GGA-PBE predicts that LiZn2InSe4 [I-42m] (at 0.5 GPa) has a cell parameter a of 5.816 angstrom, a c lattice constant of 11.73 angstrom, a density of 4.759 g/cc and a mean NN distance of 2.507 angstrom.
WC predicts that TiVO3 [R-3] (+1% biaxial strain in the (11-20) plane) has a largest atomic spin magnetic moment of 1.832 μ_B.
GGA-PBEsol gives awaruite (FeNi3) a minimum optical phonon frequency ω_min at the Γ point (imaginary modes negative) of 209.6 1/cm.
GGA-PBEsol predicts that LuScSi2O7 [C2] (-1.5% biaxial strain in the (001) plane) has a cell volume per atom of 11.7 Å³ per atom.
PBE+D3(BJ) gives NbSTe [No. 187] (30% unlike-species pairs, P-6m2 ordering) a cell volume per atom of 21.3 Å³ per atom.
PET-OMAD-S (machine-learned potential) gives Ag3Cu3Sn2 [Pm] a cell volume per atom of 16.0 Å³ per atom.
CHGNet 0.3.0 (machine-learned potential) predicts that GeSiO4 [Pmn21] (+1.5% shear strain between [001] and [100]) has a minimum optical phonon frequency ω_min at the Γ point (imaginary modes negative) of 158.3 1/cm.
LAK predicts that GeSi3O8 [No. 5] (biaxial ε∥ = +2%, (001) plane) has a directionally averaged hole effective mass (harmonic mean) of 2.372 mₑ.